| Compound | Symmetry | Case | Functional | Remark | Result |
|---|---|---|---|---|---|
| orthorhombic Zr₂Ru₃PdSi₃(110) surface | #38 | 7.1 Å thick layer | r²SCAN+SOC | doubtful: it includes the strain energy of another functional's geometry | surface energy 2.13 J/m2 |
| tetragonal CsK₂Br₃ | #139 | - | PET-OMat-S (machine-learned potential) | - | shear modulus (Hill average) 6.09 GPa; Young's modulus (Hill average) 15.58 GPa; elastic constant C11 19.52 GPa; elastic constant C12 11.36 GPa; elastic constant C13 4.54 GPa; elastic constant C33 26.22 GPa |
| tetragonal CdSn₄Se₅(110) surface | #139 | 11.8 Å thick layer | r²SCAN+SOC | - | surface energy 0.10 J/m2 |
| hexagonal ScRhAs(101̄0) surface | #189 | 22.7 Å thick layer | DFT-r2SCAN | - | mean distance to the nearest neighbour 2.595 Å; distance between the film's outermost nuclei 21.63 Å; shortest distance between two atoms 2.482 Å |